compound	case	theory	remark	nuclear quadrupole coupling constant (NQCC) of gallium-69 [MHz]
gallium nitride	nitrogen-site oxygen adjacent to an interstitial fluorine atom, charge +1, spin 1/2, about C1 symmetry, nucleus: Ga with 4 N at 1.95 to 1.96 Å, 2.7 Å from the atom with the most spin	PBEsol on HSE06 geometries	this charge is never the stable one; the sign means little, as η is near 1	2.50